| Formula | Symmetry | Case | Functional | Remark | Result |
|---|---|---|---|---|---|
| tetragonal CuNi₃Zn₄ | I4/mmm | at a (001) biaxial strain of +1.6% | WC | - | near-Fermi-level density of states (DOS, window half-width ≈ 0.4 eV) 0.397 states/eV per atom |
| monoclinic Mg₃Ni₁₈Pt₂B₆ | Cm | well-separated dopants | PBE | doubtful: it includes the strain energy of another functional's geometry | pair interaction energy (negative = attractive) 0.077 eV |